DFT results

## zinc-blende GaAs, As-site Si neighboring a Ga vacancy, charge -1, spin 1/2, about Cs symmetry, nucleus: As with 4 Ga at 2.45 to 2.47 Å, 3.99 Å from the atom with the most spin, mean of 2 alike
DD-PBE0 on HSE06 geometries results
remark: this charge is never the stable one; the isotropic part lacks core polarization
isotropic hyperfine coupling to arsenic-75: 34.9 MHz
b(⁷⁵As) (anisotropic hf term, A∥ = a + 2b): 16.5 MHz